Computed values

| Crystal | Space group | Functional | Result |
|---|---|---|---|
| BaCuIn₃ | Pm3̄m | PBEsol | E_form -0.2 eV atom⁻¹ |
| SrMgRh₂Ge₂ | P3̄m1 | PBEsol | calculated band gap 0.0 eV |
| Ca₂ZnO₂ClBr | I4mm | GAM | me* 0.34 m_e |
| W₄Cu | I4/mmm | r²SCAN+SOC | volume 15 Å³ per atom |